Task: estimate the r2SCAN molecular dynamics result for the recoil ejection of H2O from the surface of α-cristobalite SiO2(101) with 4.9 nm⁻² of single (non-geminal) silanols and 1.2 nm⁻² of added HCl (recoil: 7.274 eV to whole H2O, direction: outward normal, surface attachment: 1 O-Si bond, depth of group's O below highest atom: 1.40 Å, cell: 1.63 nm², temperature: 0 K, one trajectory) (remark: may be off, as the trajectory didn't conserve energy well).
Answer: vertical displacement of H2O at 6.38 fs 0.53 Å, vertical displacement of H2O at 13.99 fs 1.01 Å, vertical displacement of H2O at 24.44 fs 1.50 Å, vertical displacement of H2O at 39.95 fs 2.04 Å, vertical displacement of H2O at 56.24 fs 2.50 Å and vertical displacement of H2O at 76.67 fs 3.01 Å